Formula, Case, Theory, Remark, Result
amorphous InGaZnO4 of low density (4.75 g/cm³), "Zn atom (bonded to 4 O; 3.39 Å from the defect) at an O vacancy holding one H (charge -1; as H on metal; the missing O was bonded to 2 In, 1 Ga and 1 Zn; nearest metals Ga at 1.7 Å, Zn at 2.6 Å, In at 2.6 Å, In at 3.0 Å and Zn at 3.4 Å)", HSE06 on r2SCAN geometries, "such values missed their lab check; a learned potential made the glass; it may ionize in a larger cell; metals trap two of the electrons, and in HSE06 such forms are almost never as stable as charge +1; includes a lasting rearrangement of the glass", quadrupole coupling C_Q of ⁶⁷Zn -31.9 MHz
α-quartz silicon dioxide, "carbon on the oxygen site, charge +1, spin 1/2, about C1 symmetry, nucleus: Si with 3 O at 1.61 to 1.64 Å and 1 C at 1.85 Å, 1.85 Å from the atom with the most spin", HSE06 hybrid DFT, this charge is never the stable one; the isotropic part lacks core polarization, isotropic ²⁹Si hyperfine coupling a 33.5 MHz; axial ²⁹Si hyperfine coupling b (A∥ = a + 2b) -2.74 MHz